{"compound": "Ru(0001)-(2×2) with 0.25 ML of O in hcp sites", "system": "surface Ru atom (bonded to 9 Ru, and to Cl of the adsorbate; 1.2 Å below the adsorbate-free surface's top heavy atom; one of 2 alike) beside reacted SOCl2 (split into OS (on Ru) and 2 × Cl (on Ru)), surface coverage 0.99 nm⁻²", "method": "r2SCAN on r2SCAN+rVV10 geometries", "remark": "other products may be lower", "Bader charge of Ru (ground state) [e]": 0.12, "Bader charge of Ru (with the core hole, counting its charge) [e]": -0.18, "range of the initial-state Ru 3d5/2 shifts over the like atoms (highest less lowest) [eV]": 0.15}